a-InGaZnO$_{4}$ model prepared by cooling at 270 K/ps, O atom (bonded to 2 In and 2 Zn; 3.70 Å from the defect) at interstitial H (charge +1; as a hydroxyl; nearest metals Ga at 2.5 Å, In at 2.7 Å, Zn at 3.0 Å, In at 3.2 Å and Ga at 3.6 Å) / r2SCAN meta-GGA (remark: such values missed their lab check; a learned potential made the glass) / quadrupole coupling C_Q of ¹⁷O -1.68 MHz / field-gradient asymmetry η 0.61